We ran HSE06 on Mg_In near the a-HfO$_2$/a-In$_2$O$_3$ interface (3.0 Å into the a-In$_2$O$_3$ from interface 1) (remark: one site in one model; the glass itself may hold the carrier; includes a wider rearrangement of the stack; this method missed its lab check) and found that its thermodynamic charge-state transition energy (+1/-1) measured from the valence band top of amorphous In$_2$O$_3$ is 1.39 eV.